According to PET-OMAD-S (machine-learned potential), In2Ag3Au3Sb2 [P21/m] (2 + 2 superlattice) (remark: doubtful: it relaxed to a cell whose proportions differ from the given one's by over 8%) has a formation energy of 0.0 eV per atom. At the DFT-r2SCAN level, trigonal Cu2Pd3Zn [P-3m1] shows a density of states within about 0.4 eV of the Fermi level of 0.225 states/eV per atom. At the DFT-r2SCAN level, tetragonal Ni3Mo [P4/mmm] (remark: doubtful) shows a net magnetic moment of 0.4 μB per atom. At the OFR2 level, orthorhombic Co3PdPt [Imm2] shows a density of states within about 0.4 eV of the Fermi level of 0.964 states/eV per atom, a spin polarisation near the Fermi level of -60.47 % and a largest spin moment on one atom of 1.892 μB. At the DFT-r2SCAN level, AgGaSeS [Pmm2] (1 + 1 superlattice) shows a formation energy of -0.6 eV per atom. At the DFT (LDA) level, Ba3Sr3Sn2O2 [R-3m] (2 + 2 superlattice) shows a volume of 28 Å³ per atom. According to r2SCAN+rVV10, monoclinic magnesium tungsten oxide has a formation energy of -2.7 eV per atom. In the lab, it shows a formation enthalpy of -1515.9 kJ/mol, or -2.6185 eV/atom (298.15 K, emf). According to PBEsol+SOC, full-Heusler GaCo2Fe has a density of states within about 0.4 eV of the Fermi level of 0.526 states/eV per atom, a largest spin moment on one atom of 2.735 μB and a largest orbital moment on one atom, in size of 0.052 μB. According to r2SCAN+D3(BJ)-ATM, cubic triniobium tin has a density of states within about 0.4 eV of the Fermi level of 1.116 states/eV per atom. According to HISS, ZrTiNb4Cd2 [Pmmm] (2 + 2 superlattice) has a volume of 19 Å³ per atom. According to PBEsol+DMFT, Ni3Au [C2/m] has a largest lasting moment of a d shell in the paramagnet of 0.395 μB, a largest instantaneous moment of a d shell of 1.029 μB and a mass enhancement of the quasiparticles of 2.628. According to DFT-r2SCAN, tetragonal HgCdTe2 [P4/mmm] ((3,3) superlattice) has a volume of 28 Å³ per atom. According to optB86b-vdW, tetragonal Mo6NbTa [P4/mmm] ((1,1) superlattice) has a formation energy of -0.1 eV per atom. According to rSCAN, tetragonal GaTi2Sc2Ge [P4mm] ((1,1) superlattice) has a net magnetic moment of 0.3 μB per atom. According to LDA (VWN), HfNbPt2Ge2 [Pmn21] has a computed band gap of 0.0 eV. According to v2-sregTM, YGaGe [P2/m] (1 + 1 superlattice) has a density of states within about 0.4 eV of the Fermi level of 0.362 states/eV per atom. At the SevenNet-0 (machine-learned potential) level, SrNiRuSiGe [Imm2] (1 + 1 superlattice) shows a bulk modulus of 65 GPa. According to DFT (LDA), cubic CoFe2Ge [F-43m] has a density of states within about 0.4 eV of the Fermi level of 0.799 states/eV per atom, a spin polarisation near the Fermi level of -13.27 % and a largest spin moment on one atom of 2.582 μB. According to DFT-r2SCAN, orthorhombic PdCoSi2 [Pmn21] ((2,2) superlattice) has a density of states within about 0.4 eV of the Fermi level of 0.295 states/eV per atom. At the optB88-vdW level, K6OSeS [P3m1] (1 + 1 superlattice) (remark: doubtful: it includes the strain energy of another functional's geometry) shows a formation energy of -1.4 eV per atom. According to WC, D03 triiron aluminide has a net magnetic moment of 1.4 μB per atom. Experiment gives it a saturation moment per atom of 1.3 μB. At the DFT-r2SCAN level, orthorhombic CuFeSr2O4 [Amm2] ((1,1) superlattice) shows a density of states within about 0.4 eV of the Fermi level of 0.134 states/eV per atom, a spin polarisation near the Fermi level of 4.38 % and a largest spin moment on one atom of 3.174 μB. According to DFT-PBEsol, tetragonal Pd2Ti [I4/mmm] has a density of states within about 0.4 eV of the Fermi level of 0.649 states/eV per atom. At the BEEF-vdW level, tetragonal Ga2Al2Co3Mn [P4mm] ((2,2) superlattice) shows a formation energy of -0.4 eV per atom. At the DFT-r2SCAN level, Sc2AgMg [Cmcm] shows a density of states within about 0.4 eV of the Fermi level of 0.834 states/eV per atom. According to LDA+SOC, hexagonal CrMnB4 [P6/mmm] ((2,2) superlattice) has a net magnetic moment of 0.4 μB per atom. According to DFT-PBEsol, tetragonal InCuV [P4/nmm] has a volume of 15 Å³ per atom. At the HLE17 level, a 2D slab of germanium phosphide (two monolayers in the same orientation, phosphorus above phosphorus) shows an ionization potential of 6.8 eV. At the DFT (LDA) level, tetragonal Ru3WTi2Ta2 [P4/mmm] ((4,4) superlattice) shows a density of states within about 0.4 eV of the Fermi level of 0.666 states/eV per atom. At the DFT-PBEsol level, orthorhombic Sn4AgCuZrHf [Pmm2] ((1,1) superlattice) shows a volume of 20 Å³ per atom. According to r2SCAN+rVV10, tetragonal Pt2Co8WMo [P-4m2] ((1,1) superlattice) (remark: doubtful) has a net magnetic moment of 1.0 μB per atom. At the DFT-PBEsol level, 3R-CuCNS shows a computed band gap of 2.1 eV. In the lab, CuCNS (R3m) shows an optical gap of 3.6 eV (β, p-type, absorption edge at 345 nm, diffuse reflectance).